Simulation summary

formula & case & functional & remark & result \\
\hline
bare Si(100), with buckled dimers (p(2×2)) & S atom (bonded to H and C, and to Si of the surface) of intact adsorbed BuSH, coverage 0.85 per nm² & r2SCAN+rVV10 & - & bond length S-H 1.36 Å; bond length S-C 1.83 Å; bond length S-Si (to the surface) 2.32 Å; height above the adsorbate-free surface's top heavy atom 1.7 Å \\
uncovered (111) face of iridium & S atom (bonded to H and C, and to Ir of the surface) of intact adsorbed EtSH, surface coverage 0.98 nm⁻² & r2SCAN+rVV10 & - & bond length S-H 1.35 Å; bond length S-C 1.84 Å; bond length S-Ir (to the surface) 2.31 Å; height above the adsorbate-free surface's top heavy atom 2.4 Å \\
amorphous HfO$_{2}$ with a surface OH density of 6.7 nm⁻² & S atom (bonded to H and C, and to Hf of the surface) of intact adsorbed EtSH, surface coverage 0.84 nm⁻² & r2SCAN+rVV10 & one small patch, and a learned potential made the glass & bond length S-H 1.35 Å; bond length S-C 1.83 Å; bond length S-Hf (to the surface) 2.97 Å; height above the adsorbate-free surface's top heavy atom -0.9 Å \\
uncovered (0001) face of ruthenium & S atom (bonded to 2 H, and to 2 Ru of the surface) of intact adsorbed H2S, surface coverage 0.99 nm⁻² & r2SCAN+rVV10 & at best metastable, as a reacted form is lower & bond length S-H 1.36 Å; bond length S-Ru (to the surface) 2.32 Å; height above the adsorbate-free surface's top heavy atom 1.9 Å \\